Calculated properties

Calculations on Sc5Sb4S (space group #71) with rMS-RPBEl (remark: doubtful: it includes the strain energy of another functional's geometry) yield a ΔE_f of -1.11 eV per atom.

Calculations on La2Nb2O5S2 (space group I4/mmm) with DFT (LDA) yield an electronic density of states near the Fermi level (within about 0.4 eV) of 0.363 states/eV per atom.

Calculations on TiNbMoAl2 (space group #2) with DFT (r2SCAN) yield an electronic density of states near the Fermi level (within about 0.4 eV) of 0.693 states/eV per atom and a mixing enthalpy with respect to C2/m Ti2MoAl2 and C2/m Nb2MoAl2 of 0.587 meV atom⁻¹.

Calculations on HgZn3SSe3 (space group #8) with DFT-PBEsol yield an electron effective mass m* of 0.06 m₀.

With DFT-PBEsol, we obtain for the (10-10) surface of Ta2VFe3 (space group P63/mmc) (8.4 Å film) a net magnetic moment μ of 0.51 μ_B/atom.

With LAK, we obtain for Ta_La in double perovskite MgLa2GeO6 (1 in 6) a theoretical largest spacing between adjacent energy levels near the Fermi level of 2.637 eV and a theoretical gap between the highest occupied and lowest unoccupied levels of 2.637 eV.

Calculations on a neutral Zn vacancy (site 2 of 3) in Cd3Zn3S2Se4 (space group Pm) (24-atom cell, from the pure elements) with PET-OMAD-S (machine-learned potential) yield a formation enthalpy of 3.37 eV.

With DFT (r2SCAN), we obtain for the (010) surface of double perovskite In2MnNiO6 (5.3 Å film) (remark: doubtful: two programs disagree under PBEsol) a net magnetic moment μ of 0.50 μ_B/atom.

Calculations on As substituting for S (site 1 of 4) in CsCrP2S7 (space group C2) (1 in 28) with r²SCAN+rVV10 (remark: doubtful: the run may have ended in a false, metastable or unconverged electronic or spin state) yield a total magnetization of the cell of 13 μ_B.

Calculations on a (110) film of Hf2NbGa (about 7 Å thick, with In for the outermost Ga) with DFT-PBEsol yield an avg. NN distance r_NN of 2.852 angstrom, a vertical height h between the lowest and highest atoms of 5.883 angstrom and a d_NN between a substituted site and the rest of the film of 2.959 angstrom.

With hybrid DFT (HSE06), we obtain for Au3Cu (space group #221) an electronic density of states near the Fermi level (within about 0.4 eV) of 0.239 states/eV per atom.

Calculations on the (110) surface of Ti2MoAu (space group #123) (9.1 Å film) with hybrid DFT (HSE06) (remark: doubtful: it includes the strain energy of another functional's geometry) yield a surface energy γ of 2.07 J/m2.

With DFT (LDA), we obtain for the (0001) surface of hcp Hf (space group P63/mmc) (12.5 Å film) an E_vac − E_F of 4.61 eV. In the lab, Hf (P63/mmc) shows a work function of 3.9 eV (commercially pure, 0.2-3% Zr).

With DFT (r2SCAN), we obtain for neutral V_Al (site 2 of 3) in GaAl3PSb3 (space group #160) (32-atom cell, from the pure elements) a formation enthalpy of 2.81 eV.

With hybrid DFT (HSE06), we obtain for W substituting for V in NbVP (space group P31m) (1 in 9) a substitutional energy of 1.12 eV.

Calculations on ScZr4N4 (space group I4/m) with TASK yield an electronic density of states near the Fermi level (within about 0.2 eV) of 0.337 states/eV per atom.

Calculations on the (010) surface of K2HgCl4 (space group #12) (10.4 Å film) with DFT (r2SCAN) yield a surface energy γ of 0.14 J/m2.

With revTPSS, we obtain for Nb_Sn in ordered chalcopyrite zinc tin phosphide (1 in 8) a total magnetization of the cell of 1 μ_B and a highest spin magnetic moment among all atomic sites of 0.725 μ_B.

Calculations on TiGaF6 (space group R-3) with DFT-PBEsol yield an electronic density of states near the Fermi level (within about 0.4 eV) of 0.480 states/eV per atom, a spin polarization ratio near the Fermi energy of 97.44 % and a highest spin magnetic moment among all atomic sites of 0.758 μ_B.

With r²SCAN+D3(BJ)+SOC, we obtain for the (110) surface of Au5In (space group P2/m) (8.5 Å film) (remark: doubtful: the cells may differ in a second way, such as a distortion that only some of them made, so their differences needn't come from the stated change) an electronic density of states near the Fermi level (within about 0.2 eV) of 0.321 states/eV per atom.

With DFT (r2SCAN), we obtain for MgMoFe4 (space group #216) (remark: doubtful) an electronic density of states near the Fermi level (within about 0.4 eV) of 0.652 states/eV per atom, a spin polarization ratio near the Fermi energy of 21.13 % and a highest spin magnetic moment among all atomic sites of 2.495 μ_B.

Calculations on Se_S (4-fold site) in Sc3S4 (space group #2) (1 in 16) with r²SCAN+D3(BJ)-ATM yield an electronic density of states near the Fermi level (within about 0.4 eV) of 0.296 states/eV per atom.

Calculations on potassium azide (space group #166) with SCAN+rVV10 (remark: doubtful: the result may owe much to the strain of another method's geometry) yield a theoretical minimum direct energy gap of 4.708 eV.

With TASK, we obtain for the (100) surface of Cs2MgI4 (space group I4/mmm) (11.6 Å film) an EA of 0.73 eV.

Calculations on the (100) surface of Hf5CN4 (space group #12) (13.9 Å film) with r²SCAN+SOC yield an electronic density of states near the Fermi level (within about 0.2 eV) of 0.263 states/eV per atom.

Calculations on Pb8Mg2TeS5Se4 (space group #38) with SCAN+rVV10 (remark: doubtful: it includes the strain energy of another functional's geometry) yield a mixing enthalpy with respect to I4mm Pb4MgS3Se2 and I4mm Pb4MgTe3Se2 of 23.46 meV atom⁻¹.

Calculations on Sb_Ti in Ti2Rh (space group #139) (25% Sb) with LAK yield an electronic density of states near the Fermi level (within about 0.4 eV) of 0.655 states/eV per atom.

Calculations on the (001) surface of MgCuP (space group P4/nmm) (18.3 Å film) with LAK (remark: doubtful: it includes the strain energy of another functional's geometry) yield a surface energy γ of 0.75 J/m2.

With DFT-PBEsol, we obtain for Se substituting for Te in Cs6OTe2 (space group P-3) (1 in 6) a theoretical largest spacing between adjacent energy levels near the Fermi level of 1.790 eV and a theoretical gap between the highest occupied and lowest unoccupied levels of 1.790 eV.

Calculations on Cu substituting for Ni in ZrNiBi (space group F-43m) (1 in 8) with SevenNet-l3i5 (machine-learned potential) yield a substitutional energy of 1.03 eV.

With DFT (r2SCAN), we obtain for TiNbRh6In4 (space group #139) a transverse acoustic velocity v_T in polycrystalline form of 2.030 km/s and a θ_D from the mean sound velocity of 269.4 K.

Calculations on a sheet of ZrS2I2 (space group C2/m) (1 layer) with HSE06+D3 yield a theoretical energy band gap of 2.42 eV.